Computed values

Formula; Symmetry; System; Method; Minimum S–Zr interatomic distance in charge state 0 [Å]; Displacement of S from the lattice site in charge state 0 [Å]; Minimum S–Zr interatomic distance in charge state -2 [Å]; Displacement of S from the lattice site in charge state -2 [Å]
monoclinic ZrO2; P21/c; S on O's site, on the 4e site with 3 Zr + 1 O neighbours at a mean 2.21 Å; HSE06 hybrid DFT; 2.40; 0.78; 2.40; 1.15